{"compound": "pristine Ru(0001)", "system": "F atom (bonded to 3 Ru of the surface; one of 2 alike) of reacted F2 (split into 2 × F (on Ru)), adsorbate coverage of 0.99 per nm²", "method": "PBEsol ΔSCF on r2SCAN+rVV10 geometries", "remark": "its lab check passed, but had no case like this; other products may be lower", "Fermi-referenced F 1s XPS binding energy calibrated to a single measured peak [eV]": 683.31}